Computed values

We ran DFT (r2SCAN) on orthorhombic Ba₄F₄Ga₂MnS₆ [Cmce] and found that its electron density-of-states effective mass is 5.6 m_0, its effective density of states for electrons at room temperature is 3.3e+20 per cm³, its spacing of the two lowest conduction bands in the spin channel of the CBM is 0.00 eV, its hole DOS mass m_dh is 13 m_0, its effective DOS N_v (T = 300 K) is 1.2e+21 per cm³ and its ΔE to next VB (same spin) is 0.00 eV.
When trigonal BiCl₆CoTl [P312] is calculated with r²SCAN+U+rVV10, the electron density-of-states effective mass is 11 m_0, the effective density of states for electrons at room temperature is 9.6e+20 per cm³, the spacing of the two lowest conduction bands in the spin channel of the CBM is 0.48 eV, the energy separation to the opposite-spin conduction band minimum is 0.88 eV, the m_h is 1.0 m_0 and the hole DOS mass m_dh is 1.0 m_0.